First-principles data

At the PET-OMat-S (machine-learned potential) level, GeNiPdSi(100) surface (#31) (5.0 Å slab) shows a γ_surf of 1.1 J m-2.